Simulation summary

With r2SCAN meta-GGA, we obtain for nitrogen incorporated in place of oxygen in an amorphous InGaZnO₄ network quenched at 270 kelvin per picosecond (O site originally coordinated by Ga (1.88 Å), two In (2.08 and 2.36 Å) and Zn (2.28 Å)) (remark: a learned potential made the glass; not checked against measurements, and a related check on crystals missed; a single hole may be bound too weakly; one site in one model; includes a lasting rearrangement of the glass) an effective electron correlation energy (U) of 0.31 eV.